Computed values

Q: What does r2SCAN with HSE06 band edges give for a crystalline Ti3V gate electrode on amorphous HfO2, with 2 O/nm² at the interface (remark: a learned potential made the glass; doubtful)?
A: The p-type Schottky barrier height is 4.379 eV.